{"formula": "stannite copper cadmium germanium sulfide", "xc": "r²SCAN", "specific heat cv at 298 K [J/g·K]": 0.412}